DFT results

We ran SCAN on trigonal YScCu2Ge2 (P3m1, No. 156) (using the YScAu2Ge2 cell parameters) and found that its density of electronic states g(E) within roughly 0.2 eV on either side of the Fermi level is 0.175 states/eV per atom.

When rhombohedral In3GaPSb3 (R3m, No. 160) (at a pressure of 0.5 GPa) is calculated with r2SCAN, the density of electronic states g(E) within roughly 0.2 eV on either side of the Fermi level is 0.030 states/eV per atom.

We ran WC on tetragonal AgAu (P4/nmm, No. 129) and found that its density of electronic states g(E) within roughly 0.2 eV on either side of the Fermi level is 0.294 states/eV per atom.

When orthorhombic TiNiB (Cmcm, No. 63) is calculated with PBEsol, the density of electronic states g(E) within roughly 0.2 eV on either side of the Fermi level is 0.608 states/eV per atom, the Hill-averaged shear modulus GH is 143.6 GPa, the VRH Young's modulus is 354.9 GPa, the direction-averaged Drude plasma frequency is 4.342 eV, the bulk resistivity × MFP, directional mean is 10.06 10⁻¹⁶ Ω m² and the Poisson's ratio (Voigt–Reuss–Hill average) is 0.235.

When tetragonal KS8 (I4/mmm, No. 139) is calculated with LDA, the density of electronic states g(E) within roughly 0.2 eV on either side of the Fermi level is 0.466 states/eV per atom.

When tetragonal ScTiCu (P4/nmm, No. 129) is calculated with PBEsol+SOC, the density of electronic states g(E) within roughly 0.2 eV on either side of the Fermi level is 1.350 states/eV per atom.

We ran HSEsol on ZrNbMo4 (P-3m1) (on the lattice of WNbMo4) and found that its density of electronic states g(E) within roughly 0.2 eV on either side of the Fermi level is 0.531 states/eV per atom.

We ran PBEsol+D3(BJ)-ATM on InSn (P4/mmm) and found that its density of electronic states g(E) within roughly 0.2 eV on either side of the Fermi level is 0.487 states/eV per atom and its ⟨vF⟩ is 12.01 10⁵ m/s.